First-principles data

| crystal | functional | remark | result |
|---|---|---|---|
| Tb on top of CdSe (0001) | r²SCAN with HSE06 band edges | this method failed a lab check: a barrier's change between two contacts on one III–V crystal; this method failed a lab check: a barrier's change between two nitrides or other such compounds on Si or Ge; 4f levels left out | n-type Schottky barrier height -0.548 eV; p-type Schottky barrier height 1.96 eV |
| TaB2 (10-12) (P6/mmm)/Cu2ZnSiS4 (110) (Pmn2_1) junction | r²SCAN+rVV10 | - | minimum atom–atom distance between film and substrate 2.03 Å; interfacial dipole energy -0.912 eV |